Calculated properties

Ba2PdSe (R-3m) by PET-OMat-S (machine-learned potential) => E_f -1.2 eV atom⁻¹